{"formula": "C2/m lutetium pyrosilicate (110) covered by P63/mmc magnesium (0001), fit 2", "xc": "r2SCAN+rVV10", "remark": "this method failed a lab check: work of separation", "work of separation [J/m²]": 0.722}
{"formula": "I4/mmm VNi3 (112) contact to P-3m1 tin disulfide (0001)", "xc": "r2SCAN+rVV10 with HSE06 band edges", "remark": "this method failed a lab check: a barrier's change between two metals on one substrate", "electron barrier [eV]": 0.774, "hole barrier [eV]": 1.51}
{"formula": "P-3m1 Hf2N2S (0001) covered by P63mc indium nitride (0001)A", "xc": "r2SCAN+rVV10", "work of separation [J/m²]": 1.79, "shortest distance across [Å]": 1.87}
{"formula": "Pr3NiTe", "sg": "P21/m, #11", "xc": "r2SCAN meta-GGA", "volume [Å³ per atom]": 29.5}